First-principles data

Calculations on the reaction Ir(MeCp)(cod)* → Ir(cod)* + (MeCp)* on Ir(111) precovered with 7.4 O per nm² (1.61 nm² cell, cod: 1,5-cyclooctadiene) with RPBE//rev-vdW-DF2 (remark: includes a transfer of charge that depends on the cell, and is probably overstated; DFT didn't follow the whole path; the reactant is unbound in this method, so this means little) yield an activation barrier from the adsorbed reactant of 1.81 eV.
Calculations on dissociation of adsorbed H2 into 2 adsorbed H atoms on Mo(321) at a Br precoverage of 7.2 nm⁻² (slab cell with a surface area of 1.11 nm²) with RPBE//rev-vdW-DF2 yield an activation barrier from the adsorbed reactant of 0.13 eV, a reverse activation barrier from the separately adsorbed products of 1.41 eV, an energy of the transition state relative to the gas-phase reactant of 0.19 eV and an energy of the transition state less that on the clean surface, both relative to the gas of 0.43 eV.
Calculations on splitting of RhCl(CO)2* into RhCl(CO)* and CO* on the (111) face of rhodium with preadsorbed zinc at 15.9 × 10¹⁴ cm⁻² (slab cell with a surface area of 1.01 nm²) with optB88-vdW//rev-vdW-DF2 (remark: the same calculation in rev-vdW-DF2 missed its lab check on clean surfaces' barriers; it may split as it lands) yield an activation barrier from the adsorbed reactant of 0.94 eV.
Calculations on the elementary step Ta(CH3)(NH)Cl2(ad) → Ta(NH)Cl2(ad) + CH3(ad) on ε-TaN(10-11) terminated by N atoms with RPBE//rev-vdW-DF2 (remark: the barrier may be far too high, as the path may not begin at the reactant's lowest pose; DFT didn't follow the whole path) yield an activation barrier from the adsorbed reactant of 0.88 eV.
Calculations on the decomposition of Al(CH3)3* to Al(CH3)2* + CH3* on PF3-covered Al/Rh-terminated RhAl(110) at 3.0 PF3/nm² (slab cell with a surface area of 1.01 nm²) with RPBE//rev-vdW-DF2 (remark: a bond is so stretched that an adsorbate may be little more than its pieces; an adsorbed state may be short-lived; the reactant is unbound in this method, so this means little) yield an activation barrier from the adsorbed reactant of 0.07 eV.
Calculations on the reaction HfCp(NH)Cl3* → HfCpCl3* + NH* on Hf/N-terminated HfN(100) with r²SCAN+rVV10//rev-vdW-DF2 (remark: the same calculation in rev-vdW-DF2 missed its lab check) yield an activation barrier from the adsorbed reactant of 2.10 eV.
With optB88-vdW//rev-vdW-DF2, we obtain for the elementary step CH3CH2I* → CH3CHI* + H* on the Ru(0001) surface precovered by 1.9 chd nm⁻² (1.59 nm² cell, chd: 1,3-cyclohexadiene) (remark: the same calculation in rev-vdW-DF2 missed its lab check on clean surfaces' barriers; only an estimate, as no saddle converged; further bonds break past the saddle; the top lies below the separated reactants or products) an activation barrier from the adsorbed reactant of 0.71 eV.
Calculations on the reaction Ni(dmap)2* → Ni(CH3N(CH3)CHCH(CH3)O)(dmap)* + H* on Ni/Si-terminated NiSi(111) precovered with 5.2 Cl per nm² (1.54 nm² cell, dmap: 1-dimethylamino-2-propoxide) with r²SCAN+rVV10//rev-vdW-DF2 (remark: the same calculation in rev-vdW-DF2 missed its lab check on clean surfaces' barriers; the layer rearranges into a higher form than its reference, and a lower one may exist; the search may have missed a lower arrangement of the layer) yield an activation barrier from the adsorbed reactant of 1.26 eV and an energy of the transition state relative to the gas-phase reactant of -1.66 eV.
Calculations on cleavage of TiBr4* into TiBr3* + Br* on an Al3Ti(110) slab terminated by Al and pre-covered by 5.7 C2H5 per nm² (slab cell with a surface area of 1.4 nm²) with optB88-vdW//rev-vdW-DF2 (remark: the same calculation in rev-vdW-DF2 missed its lab check on clean surfaces' barriers; the barrier may be too high, as the path starts above the reactants' lowest state; the program warned about an electronic state; the layer rearranges into a higher form than its reference, and a lower one may exist; only an estimate, as no saddle converged) yield an activation barrier from the adsorbed reactant of 1.18 eV and an energy of the transition state relative to the gas-phase reactant of 0.62 eV.
With rev-vdW-DF2, we obtain for the reaction Al(hfac)* → Al* + hfac* on Al/Cu-terminated θ-CuAl2(101) (hfac: hexafluoroacetylacetonate) (remark: this method missed its lab check; a much lower path may exist) an activation barrier from the adsorbed reactant of 1.30 eV.
Calculations on the reaction Al(N(CH3)2)2(Me-amd)* → Al(N(CH3)2)(Me-amd)* + N(CH3)2* on Al-terminated Ni2Al3(10-11) (Me-amd: N,N'-dimethylacetamidinate) with rev-vdW-DF2 (remark: this method missed its lab check; the barrier may be far too high, as the path may not begin at the reactant's lowest pose) yield an activation barrier from the adsorbed reactant of 0.87 eV and an energy of the transition state relative to the gas-phase reactant of -2.33 eV.
With optB88-vdW//rev-vdW-DF2, we obtain for SiH3CH3* → SiH2CH3* + H* over Si-terminated tetragonal MoSi2(112) in the presence of 4.0 N(CH3)2 per nm² (slab cell with a surface area of 1.24 nm²) (remark: the same calculation in rev-vdW-DF2 missed its lab check on clean surfaces' barriers; the barrier may be too high, as the path starts above the reactants' lowest state; the saddle has no imaginary mode on a rigid slab; the barrier may be too low, as DFT didn't follow the whole path) an activation barrier from the adsorbed reactant of 1.12 eV, a reverse activation barrier from the separately adsorbed products of 1.47 eV and an energy of the transition state relative to the gas-phase reactant of 0.72 eV.
With optB88-vdW//rev-vdW-DF2, we obtain for *SiCl3N(CH3)2 → *SiCl2N(CH3)2 + *Cl on Mo5Si3(110) (Si-terminated) (remark: the same calculation in rev-vdW-DF2 missed its lab check; the saddle is mainly another motion than the bond's breaking) an activation barrier from the adsorbed reactant of 0.53 eV and an energy of the transition state relative to the gas-phase reactant of -0.19 eV.
With rev-vdW-DF2, we obtain for the reaction CH3N(CH2)CH2* → CH2NCH2* + CH3* on Al/Cu-terminated η2-CuAl(001) (axes b < c < a) (remark: this method missed its lab check; a stray imaginary mode, so a lower structure may lie near) an activation barrier from the adsorbed reactant of 1.82 eV.
Calculations on the reaction SiH2Cl2* → SiHCl2* + H* on Si-terminated PtSi(011) (axes b < a < c) precovered with 3.8 CH3 per nm² (slab cell with a surface area of 1.58 nm²) with r²SCAN+rVV10//rev-vdW-DF2 (remark: the same calculation in rev-vdW-DF2 missed its lab check on clean surfaces' barriers) yield an activation barrier from the adsorbed reactant of 0.25 eV, a reverse activation barrier from the separately adsorbed products of 1.81 eV, an energy of the transition state relative to the gas-phase reactant of -0.20 eV and an energy of the transition state less that on the clean surface, both relative to the gas of -0.10 eV.
With optB88-vdW//rev-vdW-DF2, we obtain for the reaction Ru(acac)(CO)* → Ru(CO)* + acac* on Al/Ru-terminated RuAl(110) (acac: acetylacetonate) (remark: the same calculation in rev-vdW-DF2 missed its lab check; the saddle has no imaginary mode on a rigid slab) an activation barrier from the adsorbed reactant of 0.74 eV.
With r²SCAN+rVV10//rev-vdW-DF2, we obtain for the reaction Zr(CH3)F3* → ZrF3* + CH3* on Al-terminated D023-ZrAl3(110) (remark: the same calculation in rev-vdW-DF2 missed its lab check) an activation barrier from the adsorbed reactant of 1.15 eV.
Calculations on the reaction [CH3][N]1[SiH]2[N]([CH3])[C]12[CH3]* → cyclo[C(CH3)(NCH3)N(CH3)SiH]* on Ni(111) with RPBE//rev-vdW-DF2 (remark: it probably has a faster way to split; only an estimate, as no saddle converged; the top lies below the separated reactants or products) yield an activation barrier from the adsorbed reactant of 1.72 eV and an energy of the transition state relative to the gas-phase reactant of -0.73 eV.
Calculations on the splitting of surface-bound SiH4 into adsorbed SiH3 and one hydrogen adatom on the silicon-terminated (112) face of tetragonal WSi2 precovered with 8.0 chlorine atoms per square nanometer (slab cell with a surface area of 1.24 nm²) with rev-vdW-DF2 (remark: this method missed its lab check on clean surfaces' barriers; the surface itself rearranges; the layer rearranges into a lower form than its reference; the layer has a lower arrangement that the search missed; counts from the reactant's rearranged layer; may include a further rebuilding of the surface) yield an activation barrier from the adsorbed reactant of 1.68 eV.
Calculations on the dissociation of SiHN(C(CH3)(NCH3))(CH3)* into Me-amd* and SiH* on Co(0001) (Me-amd: N,N'-dimethylacetamidinate) with rev-vdW-DF2 (remark: this method missed its lab check) yield an activation barrier from the adsorbed reactant of 0.22 eV.
With r²SCAN+rVV10//rev-vdW-DF2, we obtain for the reaction Ti(NH2)Cp2* → TiCp2* + NH2* on N/Ti-terminated TiN(100) (remark: the same calculation in rev-vdW-DF2 missed its lab check) an activation barrier from the adsorbed reactant of 1.64 eV.
Calculations on the elementary reaction TiBr4* → TiBr3* + Br* on the Si-terminated (111) surface of C54-phase TiSi2 at a preadsorbed H coverage of 17.6 nm⁻² (slab cell with a surface area of 1.36 nm²) with optB88-vdW//rev-vdW-DF2 (remark: the same calculation in rev-vdW-DF2 missed its lab check on clean surfaces' barriers; the surface itself rearranges; an adsorbed state may be short-lived; the layer has a lower arrangement that the search missed; the search may have missed a lower arrangement of the layer; may include a further rebuilding of the surface) yield an activation barrier from the adsorbed reactant of 0.86 eV.
With optB88-vdW//rev-vdW-DF2, we obtain for the reaction SiClF* → SiF* + Cl* on Si-terminated HfSi(210) (axes b < c < a) (remark: the same calculation in rev-vdW-DF2 missed its lab check) an activation barrier from the adsorbed reactant of 0.16 eV.
Calculations on the bond-breaking step that turns adsorbed SiCl2F2 into adsorbed SiCl2F plus fluorine adatom on Si/Ti-terminated Ti5Si3(0001) with r²SCAN+rVV10//rev-vdW-DF2 (remark: the same calculation in rev-vdW-DF2 missed its lab check; run without spin, with rev-vdW-DF2's change with spin added; the program warned about an electronic state; the barrier may be too low, as DFT didn't follow the whole path; it probably has a faster way to split) yield an activation barrier from the adsorbed reactant of 0.23 eV and an energy of the transition state relative to the gas-phase reactant of -2.02 eV.